{"formula": "ordered Zr0.5Ti0.5NiGe", "sg": "No. 160", "xc": "PBEsol", "cell volume per atom [Å³ per atom]": 15.5}
{"formula": "Zr2ZnSi", "sg": "C2", "xc": "HSE06", "DOS near E_F (about ±0.4 eV) [states/eV per atom]": 0.473}
{"formula": "SrPtGe3 (100) surface", "sg": "No. 107", "case": "d_slab = 4.5 Å", "xc": "PBEsol", "remark": "doubtful", "DOS near E_F (about ±0.2 eV) [states/eV per atom]": 0.732}
{"formula": "stannite Cu2ZnGeTe4", "case": "niobium at the germanium position, 1 of 5 replaced", "xc": "HSE06", "remark": "doubtful", "calculated max. energy gap near E_F [eV]": 0.819, "calculated E_gap (HOMO-LUMO) [eV]": 0.819}
{"formula": "ZrTaC2 (100) surface", "sg": "No. 129", "case": "d_slab = 4.8 Å", "xc": "MS1", "work function φ [eV]": 3.49}
{"formula": "Pt4Ni5 (100) surface", "sg": "No. 139", "case": "d_slab = 3.9 Å", "xc": "PBEsol+DMFT", "largest persistent d-electron local moment in the paramagnet [μB]": 0.746, "largest instantaneous d-shell magnetic moment [μB]": 1.054, "mass enhancement factor": 2.976}
{"formula": "YBiCl6", "sg": "No. 5", "case": "sulfur at the chlorine position (site 2 of 3), 1 of 24 replaced", "xc": "r2SCAN", "net spin magnetisation per cell [μB]": 1, "largest atomic spin magnetic moment [μB]": 0.751}
{"formula": "La2Ir2Pt2P3", "sg": "No. 119", "case": "selenium at the phosphorus position (5-fold site), 1 of 12 replaced", "xc": "optPBE-vdW", "remark": "doubtful: it includes the strain energy of another functional's geometry", "energy of substitution [eV]": 1.22}